r2SCAN+rVV10 gives olivine-type Mg2SiSe4 an incompressibility of 51 GPa.
HSEsol gives monoclinic Cs15LiPd8I16Cl32 [C2] an atomic volume of 32.7 Å³ per atom.
r2SCAN gives the monoclinic Ag2BiCu4O8(100) surface [P2/m] an E_ads(O) from r2SCAN of 2.91 eV, a r²SCAN adsorption energy of OOH of 4.41 eV and a r²SCAN adsorption energy difference ΔE_O − ΔE_OOH of -1.50 eV.
HSE06 predicts that triclinic Ag4AuRu3(SO4)8 [P-1] has a calculated minimum direct band gap of 1.39 eV, a crystal density of 4.25 g/cm³ and an energy relative to competing phases of 5 meV/atom.
r2SCAN predicts that rhombohedral LuInF6 [R-3] has a crystal density of 4.85 g/cm³, an energy relative to competing phases of 39 meV/atom and an atomization energy per atom of 5.06 eV per atom.
r2SCAN gives tetragonal Cu4NiIn3Te8 [P-4] an atomic volume of 28.8 Å³ per atom.
r2SCAN gives orthorhombic SrNdGaO4 [Aem2] a crystal density of 6.66 g/cm³ and an energy relative to competing phases of 3 meV/atom.
r2SCAN+U predicts that triclinic Fe2Si4O11 [P-1] has an incompressibility of 58 GPa.